Calculations on a neutral Mg vacancy (site 2 of 3) in Mg9LaY2 [C2/m] (36-atom cell, from the pure elements) with optB88-vdW (remark: doubtful: it includes the strain energy of another functional's geometry) yield a defect formation energy of 0.8 eV. With HSE06+D3, we obtain for bismuth triselenide [C2/m, monoclinic] a calculated band gap Eg of 0.9 eV. As measured, Bi2Se3 (tetradymite type, R-3m) has a band gap of 0.28 eV.